First-principles data

Crystal  Space group  Method  D_calc [g cm⁻³]  Energy above the convex hull of competing phases [meV/atom]  E_coh [eV per atom]  Density of states at the Fermi level [per eV per atom]
YSe2F  Pmmm  r2SCAN+rVV10  4.92  264  4.84  0.29